formula & symmetry & theory & density [g/cm^3] & average distance from each atom to its closest neighbor [Å] & a-axis length [Å] & b lattice parameter [Å] & c-axis lattice parameter [Å] & conventional unit cell angle β [deg] \\
\hline
Ti$_2$Nb$_2$VFe & C2/m, #12 & r2SCAN & 6.714 & 2.596 & 8.295 & 5.453 & 4.939 & 120.7 \\